Simulation summary

Cs2Ag2ThSe4 (space group C2/m) by r²SCAN+rVV10 → nearest neighbours (Ag–Se) 2.68 Å, nearest neighbours (Th–Se) 2.92 Å, nearest neighbours (Cs–Se) 3.58 Å
Ba5Si2N6 (space group C2/c) by r2SCAN → nearest neighbours (Si–N) 1.74 Å, nearest neighbours (Ba–N) 2.62 Å
BaPd6Au6 (space group Immm) by r2SCAN → nearest neighbours (Pd–Pd) 2.71 Å, nearest neighbours (Pd–Au) 2.72 Å, nearest neighbours (Au–Au) 2.78 Å, nearest neighbours (Ba–Au) 3.21 Å
Hf4GaC2S (space group P-6m2) by r2SCAN → nearest neighbours (Hf–C) 2.27 Å, nearest neighbours (Hf–S) 2.65 Å, nearest neighbours (Hf–Ga) 2.93 Å
Mg6PtIn (space group R-3m) by r2SCAN → nearest neighbours (Mg–Pt) 2.75 Å, nearest neighbours (Mg–Mg) 2.78 Å, nearest neighbours (Mg–In) 3.00 Å
beta-pearl ash by r2SCAN → nearest neighbours (C–O) 1.29 Å, nearest neighbours (K–O) 2.63 Å
germanium(II) fluoride (space group P212121) by r²SCAN+rVV10 → nearest neighbours (Ge–F) 1.83 Å
Mg2IrIn3 (space group P63/mmc) by r2SCAN → nearest neighbours (Ir–In) 2.76 Å, nearest neighbours (Mg–In) 3.16 Å
Mn3O5F (space group P2/m) by r²SCAN+U → nearest neighbours (Mn–O) 1.86 Å, nearest neighbours (Mn–F) 2.04 Å
Cu2NiF9 (space group C2) by r²SCAN+U → nearest neighbours (Cu–F) 1.86 Å, nearest neighbours (Ni–F) 1.86 Å
BaBiF7 (space group Pa-3) by r2SCAN → nearest neighbours (Bi–F) 2.04 Å, nearest neighbours (Ba–F) 2.76 Å
Gd(IO3)3 (space group P21/c) by r2SCAN → nearest neighbours (I–O) 1.79 Å, nearest neighbours (Gd–O) 2.28 Å